Simulation summary

| Formula | Theory | Remark | n-type SBH [eV] | p-type SBH [eV] | experiment |
|---|---|---|---|---|---|
| Er on Si(111) | r2SCAN with HSE06 band edges | 4f levels left out | 0.10 | 1.02 | Er on Si: Schottky barrier for electrons 0.39 eV (n-type; contact is a silicide of the listed metal), Schottky barrier for holes 0.68 eV (p-type Si) |